crystal & symmetry & case & functional & remark & result \\
\hline
CoNi$_2$Cu$_4$ & Imm2, no. 44 & +0.75% strain applied along the [010] axis & DFT-PBE & - & maximum first-shell Co–neighbour separation r$_{max}$ 2.572 Å; average transverse strain -0.283 % \\
CoPdTe$_4$ & P2/m, no. 10 & -0.8% equibiaxial strain in (001) & DFT (LDA) & - & maximum first-shell Co–neighbour separation r$_{max}$ 2.517 Å; strain perpendicular to the (001) plane 0.627 % \\
WMnCo$_2$P$_2$ & Pmn2$_1$, no. 31 & +2% equibiaxial strain in (100) & DFT-PBEsol & - & maximum first-shell Co–neighbour separation r$_{max}$ 2.297 Å; strain perpendicular to the (100) plane -2.286 % \\
MnFe2CoNi8 & Pmm2 & - & DFT-PBE & - & maximum first-shell Co–neighbour separation r$_{max}$ 2.553 Å \\
HfWCo & Fmmm, no. 69 & +1.5% equibiaxial strain in (100) & DFT-PBEsol & - & maximum first-shell Co–neighbour separation r$_{max}$ 2.625 Å; strain perpendicular to the (100) plane -1.307 % \\
MnFe2Co2 & Imm2 & -3% uniaxial strain along [100] & DFT-PBEsol & doubtful & maximum first-shell Co–neighbour separation r$_{max}$ 2.439 Å; average transverse strain 0.035 % \\
Fe2Co3Pt & Cmmm & -3% biaxial strain in the (001) plane & DFT-PBE & - & maximum first-shell Co–neighbour separation r$_{max}$ 3.030 Å; strain perpendicular to the (001) plane 6.487 % \\
Ir$_5$CoAl$_6$ & Cmmm, no. 65 & -2% strain applied along the [100] axis & DFT-PBE & - & maximum first-shell Co–neighbour separation r$_{max}$ 2.557 Å; average transverse strain 0.584 % \\
CoPtNi$_2$Si$_4$ & Pm, no. 6 & +1.2% equibiaxial strain in (001) & DFT-r2SCAN & - & maximum first-shell Co–neighbour separation r$_{max}$ 2.799 Å; strain perpendicular to the (001) plane -1.021 % \\
RuCoSi$_2$ & P2$_1$, no. 4 & -3% equibiaxial strain in (001) & DFT-PBEsol & - & maximum first-shell Co–neighbour separation r$_{max}$ 2.871 Å; strain perpendicular to the (001) plane 3.317 % \\
FeCoPtNi & Pmmm, no. 47 & -1.6% strain applied along the [001] axis & DFT-PBEsol & - & maximum first-shell Co–neighbour separation r$_{max}$ 2.564 Å \\
CoZnSiO$_4$ & Imma, no. 74 & +1% equibiaxial strain in (100) & DFT-PBEsol & - & maximum first-shell Co–neighbour separation r$_{max}$ 2.032 Å; strain perpendicular to the (100) plane -0.693 % \\
FeCoB$_2$ & P2$_1$/m, no. 11 & +4.5% strain applied along the [001] axis & DFT-PBEsol & - & maximum first-shell Co–neighbour separation r$_{max}$ 2.150 Å; average transverse strain -1.412 % \\
CoPt$_3$Cu$_3$ & Imm2, no. 44 & +0.75% equibiaxial strain in (001) & DFT-PBEsol & - & maximum first-shell Co–neighbour separation r$_{max}$ 2.684 Å; strain perpendicular to the (001) plane -0.841 % \\
CoNi$_3$Si$_8$ & Pmmm, no. 47 & - & DFT-PBE & - & maximum first-shell Co–neighbour separation r$_{max}$ 2.333 Å \\
FeCoNi$_2$ & Pmm2, no. 25 & -2% equibiaxial strain in (001) & DFT-PBEsol & - & maximum first-shell Co–neighbour separation r$_{max}$ 2.474 Å; strain perpendicular to the (001) plane 2.245 % \\